Calculated properties

When aqueous [In(C3H4N2)2(OH)(H2O)3]²⁺ (octahedral, singlet, ligand bound by 2 ring N, protonated at ring N ×2; ligand, in any protonation state: pyrazole) is calculated with B3LYP-D4/C-PCM with 12 explicit outer waters, the average In–N(ring) bond length is 2.256 Å, the mean In–O(hydroxido) bond length is 2.110 Å, the mean In–O(aqua) distance is 2.245 Å, the count of donated hydrogen bonds to outer-sphere water is 9 and the number of H-bonds accepted from outer-shell waters is 3.